Computed values

## CaP7 in P21/c, (10-2) surface, ending in CaP over 2 P, from the bulk band edges
HSE06 hybrid DFT results
ionization energy: 4.74 eV

## Sr4Mn3O10(010) slab in Cmce, O termination above Sr and Mn, from the bulk band edges
HSE06 hybrid DFT results
ionization energy: 5.07 eV

## Pr6N3S4Br(101) slab in Pnma, Pr termination above Pr2NS2Br, from the bulk band edges
HSE06 hybrid DFT results
remark: 4f levels left out
ionization energy: 5.25 eV

## Cs2AgCl3(100) slab in Pnma, Cs termination above Cl, from the bulk band edges
r2SCAN+rVV10 results
ionization energy: 5.03 eV

## C12H8Cl2CoN4S2(001) slab in P-1, Cl termination above Cl, H and C, from the bulk band edges
r2SCAN+rVV10 results
ionization energy: 4.40 eV

## GeO2(100) slab in Pna2_1, O termination above Ge, O and O, from the bulk band edges
r2SCAN meta-GGA results
ionization energy: 8.44 eV

## Na2PdCl4(001) slab in P4/ncc, PdCl4 termination above 4 Na, from the bulk band edges
HSE06 hybrid DFT results
ionization energy: 7.88 eV

## Sr2SnO4(001) slab in Cmce, half a layer of O termination above O, from the bulk band edges
HSE06 hybrid DFT results
ionization energy: 7.06 eV

## Mg2B24C(001) slab in P-4n2, half a layer of B termination above 10 B, from the bulk band edges
HSE06 hybrid DFT results
ionization energy: 6.38 eV

## 6H-SiC in P63mc, (10-10) surface, ending in SiC over SiC, from the bulk band edges
r2SCAN meta-GGA results
ionization energy: 5.91 eV
measured: SiC (phase not stated): ionisation energy = 6.46 eV (p-type; sum of electron affinity and band gap)

## TiP2O6F2 in P-3m1, (0001) surface, ending in F over P, from the bulk band edges
HSE06 hybrid DFT results
ionization energy: 9.06 eV

## CaVO3(010) slab in P-1, O termination above Ca, from the bulk band edges
r2SCAN+U results
ionization energy: 2.77 eV

## TiVO4(10-1) slab in P2_1/c, 2 O termination above TiV, from the bulk band edges
HSE06 hybrid DFT results
ionization energy: 8.16 eV

## WO3(11-26) slab in R-3c, half a layer of O termination above half a layer of W, half a layer of O and O, from the bulk band edges
r2SCAN meta-GGA results
ionization energy: 8.42 eV

## Sr3Ga2As4(001) slab in C2/c, half a layer of Sr termination above GaAs, from the bulk band edges
HSE06 hybrid DFT results
ionization energy: 3.64 eV

## delafossite-type CuTaN2(01-12) slab, N termination above CuTa, from the bulk band edges
r2SCAN meta-GGA results
ionization energy: 5.04 eV

## Sr2FeSbO6(110) slab in I4/m, Sr2O2 termination above O, from the bulk band edges
r2SCAN+U results
ionization energy: 4.05 eV

## Sr2NbO3N(100) slab in Cmcm, O termination above Sr, from the bulk band edges
r2SCAN meta-GGA results
ionization energy: 2.98 eV

## Ba3Se4I2 in C2/c, (110) surface, ending in I over Se, from the bulk band edges
r2SCAN+rVV10 results
ionization energy: 5.51 eV

## Mg2TeS(001) slab in I-42d, half a layer of Mg termination above TeS, from the bulk band edges
HSE06 hybrid DFT results
ionization energy: 6.74 eV

## perovskite KNiF3(100) slab, NiF2 termination above KF, from the bulk band edges
HSE06 hybrid DFT results
ionization energy: 7.86 eV

## Sr4SnSe5(110) slab in I4, half a layer of SnSe termination above SrSe, from the bulk band edges
HSE06 hybrid DFT results
ionization energy: 4.91 eV

## HfZrO4(001) slab in I4_1/a, 2 O termination above HfZr, from the bulk band edges
HSE06 hybrid DFT results
ionization energy: 8.99 eV

## W3MoSe8 in P-6m2, (0001) surface, ending in Se over W, Se, Se, W, Se, Se and W, from the bulk band edges
r2SCAN+rVV10 results
ionization energy: 5.05 eV

## Co2IrO6(110) slab in P4_2/mnm, O (out of 3 O) termination above 2 O (out of 3 O) and Co4Ir2O6, from the bulk band edges
r2SCAN+U results
ionization energy: 6.68 eV

## chalcopyrite CuGaSe2(101) slab in I-42d, Se termination above Ga, Se and Ga, from the bulk band edges
HSE06 hybrid DFT results
ionization energy: 5.64 eV

## AgBiZrS4(110) slab in Imma, half a layer of Ag termination above S, from the bulk band edges
HSE06 hybrid DFT results
ionization energy: 5.67 eV

## YP5(10-1) slab in P2_1/m, 2 P termination above YP2, from the bulk band edges
r2SCAN meta-GGA results
ionization energy: 5.64 eV

## AgCuCrF6(11-1) slab in C2/c, half a layer of Ag termination above F and Cu, from the bulk band edges
r2SCAN+U results
ionization energy: 6.16 eV

## orthorhombic ZnSb in Pbca, (100) surface, ending in Sb over Zn, from the bulk band edges
HSE06 hybrid DFT results
ionization energy: 4.74 eV

## Bi2OS2(150) slab in Cmc2_1, BiS termination above Bi, from the bulk band edges
HSE06 hybrid DFT results
ionization energy: 5.34 eV

## MgAlF5(101) slab in Immm, half a layer of AlF2 termination above F, from the bulk band edges
HSE06 hybrid DFT results
ionization energy: 10.84 eV